r2SCAN+rVV10//rev-vdW-DF2 predicts that HCOOH* dissociation into HCO* and OH* on F-precovered Mo(321) (10.8 F/nm²) (1.11 nm² cell) (remark: the same calculation in rev-vdW-DF2 missed its lab check on clean surfaces' barriers; any barrier to entering the layer is left out) has an energy of the transition state relative to the gas-phase reactant of -0.44 eV. r2SCAN+rVV10//rev-vdW-DF2 predicts that the reaction Ir(C2H4)2(Cp)* → Ir(C2H4)2* + (Cp)* on Ir(111) precovered with 1.9 (Cp) per nm² (1.61 nm² cell) (remark: the same calculation in rev-vdW-DF2 missed its lab check on clean surfaces' barriers; the layer has a lower arrangement that the search missed; the path may rise further; any barrier to entering the layer is left out; only an estimate, as no saddle converged) has an energy of the transition state relative to the gas-phase reactant of -0.17 eV. rev-vdW-DF2 predicts that the reaction HCOOH* → HCO* + OH* on Ru(0001) precovered with 1.9 (MeCp) per nm² (1.59 nm² cell) (remark: this method missed its lab check on clean surfaces' barriers; any barrier to entering the layer is left out) has an energy of the transition state relative to the gas-phase reactant of -0.51 eV.